HfVAl2 (P4/mmm)
functional: r2SCAN+SOC
formation energy: -0.27 eV/atom

rhombohedral Ge₂HfN₄ (R3m, #160)
functional: PET-MAD-S 1.6 (machine-learned potential)
formation energy: -0.55 eV/atom

tetragonal Hf₄Pd (I4/mmm, #139)
functional: OFR2
formation energy: -0.27 eV/atom

La3Zn2Ge (P4/mmm)
functional: HSE06
remark: doubtful: it includes the strain energy of another functional's geometry
formation energy: -0.47 eV/atom

monoclinic La₂AlInO₆ (P2₁/c, #14)
functional: MACE-MPA-0+D3(BJ) (machine-learned potential)
formation energy: -3.14 eV/atom

monoclinic HgAlTlSnBr₄ (Cm, #8)
functional: r2SCAN+D3(BJ)
formation energy: -0.73 eV/atom

hexagonal TaWN₂ (P6̄, #174)
functional: r2SCAN+SOC
formation energy: -0.76 eV/atom

cubic BeAlB (F4̄3m, #216)
functional: RPA@r2SCAN
formation energy: -0.12 eV/atom

CaPtGa (P63/mmc)
functional: vdW-DF2
formation energy: -0.98 eV/atom

GaBi3SeTe5 (Pm)
functional: rev-vdW-DF2
formation energy: -0.28 eV/atom

hexagonal TiAuAl (P6̄m2, #187)
functional: HSE06
formation energy: -0.48 eV/atom

orthorhombic Al₃GaN₂As₂ (Amm2, #38)
functional: PBEsol
formation energy: -0.48 eV/atom